{"formula": "Y₂GaAs(101) surface", "sg": "Cmcm, orthorhombic", "xc": "r2SCAN+rVV10", "E_surf [J/m²]": 1.11}
{"formula": "Ti₂Zn₂Al(010) surface", "sg": "Cmmm, orthorhombic", "xc": "r²SCAN", "E_surf [J/m²]": 1.70}
{"formula": "Sr2MgWO6", "sg": "Fm-3m", "case": "(210) surface", "xc": "r²SCAN", "E_surf [J/m²]": 1.32}
{"formula": "Ga₂S₃(101̄1) surface", "sg": "R3̄m, rhombohedral", "xc": "r2SCAN+D4", "remark": "perhaps lowered by a distortion", "E_surf [J/m²]": 0.34}
{"formula": "La₃IrCu₅(0001) surface", "sg": "P6̄m2, hexagonal", "xc": "r²SCAN", "E_surf [J/m²]": 0.98}
{"formula": "Y5Sb3", "sg": "P63/mcm", "case": "(10-10) surface", "xc": "r²SCAN", "E_surf [J/m²]": 0.89}
{"formula": "tetragonal BaTiO₃(210) surface", "xc": "r²SCAN", "E_surf [J/m²]": 0.98}
{"formula": "RbNbO₃(011̄) surface", "sg": "P1̄, triclinic", "xc": "r²SCAN", "E_surf [J/m²]": 0.32}